DFT results

Compound  Space group  Method  Result
La3Cu3As4  I-43d  r²SCAN  main component V$_{zz}$ of the EFG tensor at La 5.76 ×10²¹ V/m²; asymmetry parameter η of the La EFG tensor 0.00; La quadrupolar coupling constant C$_Q$ (absolute value) 28.7 MHz; highest-frequency La NQR line 6.15 MHz; main component V$_{zz}$ of the EFG tensor at Cu -2.05 ×10²¹ V/m²; asymmetry parameter η of the Cu EFG tensor 0.00
HoRh$_2$B$_2$C  I4/mmm, no. 139  r²SCAN  main component V$_{zz}$ of the EFG tensor at C -2.79 ×10²¹ V/m²; asymmetry parameter η of the C EFG tensor 0.00